DFT results

crystal; symmetry; system; theory; remark; result
ullmannite-type IrSbSe; P213; (001) surface, 12.4 Å film; HSE12; -; VBM depth below vacuum 5.45 eV
hexagonal CsZnAs; P-6m2; neutral zinc monovacancy (V_Zn), 36-atom supercell; SOGGA; doubtful: the moment doesn't fit the electron count, so bands are partly filled on this k-mesh; "M_tot per cell 0.505 μB; maximum spin magnetic moment on a single atom 0.046 μB"
Ti2Ta2C3; P-1; -; r²SCAN-L; -; near-Fermi-level density of states (DOS, window half-width ≈ 0.4 eV) 0.353 states/eV per atom
L12 AuAg3; Pm-3m; -; r²SCAN+SOC; -; near-Fermi-level density of states (DOS, window half-width ≈ 0.4 eV) 0.262 states/eV per atom
MgCd2Zn3Te6; Cm; -; HSE06; -; "calculated widest band gap in the vicinity of the Fermi level 1.865 eV; calculated electronic gap between occupied and empty levels 1.865 eV"
tetragonal RhCu; I41/amd; -; r2SCAN; -; V/N 12.7 A^3/atom
trigonal Rh2Pt7; P-31m; -; vdW-DF; -; near-Fermi-level density of states (DOS, window half-width ≈ 0.4 eV) 1.599 states/eV per atom
orthorhombic Mo2C(110) surface; -; 7.4 Å thick; PBEsol; -; near-Fermi-level density of states (DOS, window half-width ≈ 0.2 eV) 0.734 states/eV per atom